monoclinic CuPbP$_{2}$O$_{7}$ [P2$_{1}$/c], for T = 600 K
functional: DFT-r2SCAN
median speed (heat carriers along the worst direction): 1.1 km/s
median lifetime (heat carriers along the worst direction): 3.6 ps